Simulation summary

tetragonal RhTiZr₂ in P4/mmm, no. 123 by LDA => density of states N(E) averaged over approximately EF ± 0.2 eV 1.298 states/eV per atom, ⟨vF⟩ 2.704 10⁵ m/s
tetragonal yttrium vanadate in P4/nbm, no. 125 by PBEsol => G_Hill 53.57 GPa, isotropic Young's modulus in the Voigt–Reuss–Hill (VRH) scheme 143.8 GPa, total energy with respect to the I41/amd structure 74.58 meV/atom, νH 0.342, vL (polycrystal) 6.748 km s⁻¹; vs measured: YVO4 (I41/amd): Young's modulus 133 GPa, Poisson's ratio 0.33 (single crystal, Nd-doped)
SrH2PbO2BrCl in Cm by r2SCAN => formation energy from the elements -1.78 eV per atom
rhombohedral KHBr₂ in R3̄m, no. 166 by HSE06 => ΘD (elastic) 89.04 K